First-principles data

Crystal; Symmetry; System; Theory; r2SCAN+vdW rms vibrational amplitude of Te per Cartesian direction at 298 K [Å]
ZnTeO4; P21/c; element: Te; r2SCAN+rVV10, harmonic; 0.0522